Calculated properties

Ca$_3$Sc$_2$O$_7$ (calcium scandium oxide) (I4/mmm) was studied in MACE-MPA-0 (machine-learned potential), where its softest optical mode frequency at q = 0 (negative if unstable) equals -156.7 cm-1.
TlAlW$_2$O$_8$ (thallium aluminum tungsten oxide) (P-3m1) was studied in MACE-MPA-0 (machine-learned potential), where its softest optical mode frequency at q = 0 (negative if unstable) equals 30.68 cm-1.
Within GGA-PBEsol, GdCr$_2$Ge$_2$ (gadolinium chromium germanide) (I4/mmm) is found to have a softest optical mode frequency at q = 0 (negative if unstable) of 71.04 cm-1.
Mg$_4$La$_4$BiP$_3$O$_2$ (Amm2) was studied in MACE-MPA-0 (machine-learned potential), where its softest optical mode frequency at q = 0 (negative if unstable) equals -29.08 cm-1.
Within PET-OMat-S (machine-learned potential), intermetallic CoAu$_2$In$_2$ (P-3m1) is found to have a softest optical mode frequency at q = 0 (negative if unstable) of 38.70 cm-1.
Within PET-OMat-S (machine-learned potential), intermetallic LaCa$_6$ (R-3) is found to have a softest optical mode frequency at q = 0 (negative if unstable) of 32.33 cm-1.
Within SevenNet-0 (machine-learned potential), intermetallic BaIrGa$_6$ (P4/mmm) is found to have a softest optical mode frequency at q = 0 (negative if unstable) of 49.07 cm-1.
Within GGA-PBEsol, Li2Cd2PSb (R3m) is found to have a softest optical mode frequency at q = 0 (negative if unstable) of 47.41 cm-1.
Within GFN1-xTB (tight binding), a sheet of TiSSe (+4% uniaxial strain in its plane, at right angles to a shortest lattice vector, other dimensions held) is found to have a softest optical mode frequency at q = 0 (negative if unstable) of 143.9 cm-1.
Y4Ag3Hg (P4/mmm) was studied in PET-MAD-S 1.6 (machine-learned potential), where its softest optical mode frequency at q = 0 (negative if unstable) equals 42.88 cm-1.
Within MACE-MPA-0 (machine-learned potential), V$_3$SnO$_8$ (vanadium tin oxide) (P2) is found to have a softest optical mode frequency at q = 0 (negative if unstable) of -142.2 cm-1.
Within PET-MAD-S 1.6 (machine-learned potential), intermetallic Ti$_2$TaIr (P4/mmm) is found to have a softest optical mode frequency at q = 0 (negative if unstable) of 113.7 cm-1.